Calculated properties

Compound; Symmetry; Case; Theory; Remark; Result
alpha-quartz SiO2; P3221; S-Ge pair (S_O–Ge_Si), charge -1, spin 1/2, about C1 symmetry, nucleus: O with 1 Si at 1.59 Å and 1 Ge at 1.84 Å, 1.84 Å from the atom with the most spin; PBEsol on HSE06 geometries; a lower, rearranged state exists; "¹⁷O isotropic hyperfine coupling constant -120 MHz; ¹⁷O anisotropic HFCC A_aniso (A∥ = A_iso + 2A_aniso) -23.2 MHz; ¹⁷O quadrupole coupling constant -4.33 MHz; ∫(ρ↑ − ρ↓) dV over the atom's Voronoi cell 0.151 electrons"
monoclinic HfO2; -; Zr-Ta pair (Zr_Hf–Ta_Hf), charge -1, spin 1, about C1 symmetry, nucleus: Zr with 7 O at 2.06 to 2.29 Å, part of the defect, 3.33 Å from the atom with the most spin; hybrid DFT (HSE06); "hardly checked against measurements for such a metal; the isotropic part is numerically unsure by about 3 MHz; the isotropic part lacks core polarization"; "zirconium-91 principal hyperfine coupling (smallest in magnitude) 1.86 MHz; A(⁹¹Zr) principal value (middle in magnitude) 3.59 MHz; ⁹¹Zr hyperfine interaction tensor eigenvalue of greatest magnitude 5.39 MHz"